Computed values

Formula & Space group & Method & Calculated fundamental gap including spin–orbit effects [eV] \\
\hline
Pt5RhSe12 & C2/m & r2SCAN+rVV10 & 0.00 \\
Pt5GeSi & P4/mmm & r²SCAN & 0.00 \\